Computed values

- MoNb3CN2 (space group Imm2, no. 44): HISS volume per atom 11.5 Å³ per atom